Computed values

Formula & Symmetry & Method & Remark & Formation energy [eV/atom] \\
\hline
tetragonal AgLaMgPb$_2$ & I$\bar{4}$m2 & r²SCAN-L & - & -0.30 \\
rhombohedral Al$_2$Ga$_5$P$_5$Sb$_2$ & R3m & r2SCAN & - & -0.40 \\
tetragonal F$_5$Na & I4$_1$/amd & LDA & doubtful: it includes the strain energy of another functional's geometry & -0.97 \\
orthorhombic NbTa & Cmmm & MACE-MPA-0 (machine-learned potential) & - & -0.01 \\